Calculations on Ga2AuCu3Ca4 (Cm) (biaxial ε_∥ = -1%, (001) plane) with GGA-PBEsol (remark: without LO-TO splitting) yield a highest optical phonon frequency at Γ of 221 cm-1. Calculations on K2InBiI6 (R-3) with PET-MAD-S 1.6+D3(BJ) (machine-learned potential) yield a C44 of 7.02 GPa, a VRH Poisson's ratio of 0.348, an aggregate compressional wave velocity V_P of 2.194 km/s, a transverse elastic wave velocity in the polycrystal of 1.060 km/s and a Debye temperature Θ_D from the average sound velocity of 99.39 K. With r²SCAN, we obtain for AuAgY2Ca2Te6 (Amm2) (biaxial ε_∥ = -1%, (001) plane) an a of 11.31 angstrom, a b of 4.260 angstrom, a unit-cell edge length c of 14.60 angstrom, a D_calc of 6.269 g/cm3, an average nearest-neighbor distance ⟨d_NN⟩ of 2.901 angstrom and a minimum first-shell coordination distance d_min of Te of 2.741 angstrom. Calculations on ordered ZnS0.4Se0.2Te0.4 (Cm) (biaxial ε_∥ = -2%, (001) plane) with Stillinger-Weber (force field) yield an energy difference ΔE with respect to the unstrained lattice of 8.345 meV atom⁻¹ and a half-trace of the in-plane stress tensor (compression negative) of -2.857 GPa. With GGA-PBEsol, we obtain for AlHgSBr (Cm) a ⟨d⟩ from the S site to its 3 NNs of 2.314 angstrom. Calculations on CaSb2O6 (C2/m) with r²SCAN yield a maximum zone-centre vibrational frequency of the computational cell of 785.2 cm-1. With r²SCAN, we obtain for NiIr3 (P-6m2) a V/N of 13 A^3/atom. With WC, we obtain for Ga3AuSc2 (P3m1) an electronic DOS in a window of about ±0.2 eV centered on the Fermi energy of 0.265 states/eV per atom. With SevenNet-l3i5 (machine-learned potential), we obtain for InZnPtZr (F-43m) a lowest Γ-point phonon frequency excluding acoustic modes (imaginary reported as negative) of 66.71 cm-1. Calculations on YInSc2N4 (Cm) with GW (G0W0@HSE06) yield a calculated band-gap energy of 2.2 eV. With HSE12s, we obtain for ZnAg2GeS3Se (Cm) a V/N of 23 A^3/atom. Calculations on NiHfLa (P4/nmm) with GGA-PBEsol yield a room-temperature resistivity of 25 micro-ohm cm. Calculations on IrGaO4 (I41md) with r²SCAN yield a D_calc of 8.783 g/cm3, an average nearest-neighbor distance ⟨d_NN⟩ of 1.926 angstrom, an a of 6.334 angstrom, a unit-cell edge length c of 6.143 angstrom and a ⟨d⟩ from the Ga site to its 6 NNs of 1.965 angstrom. With PBEsol+DMFT, we obtain for CdPd2Pt (P4/mmm) (in the PtPd2In lattice) a highest long-lived on-site d-electron moment in the paramagnetic (PM) phase of 0.045 μ_B, a maximum equal-time d-shell moment of 0.631 μ_B and a quasiparticle mass renormalization of 1.041. Calculations on V4GaC2As (P-6m2) with r²SCAN yield an electronic DOS in a window of about ±0.2 eV centered on the Fermi energy of 0.533 states/eV per atom. Calculations on K4Na2PBi (P-6m2) with HSE06 yield an E_f of -0.4 eV/atom.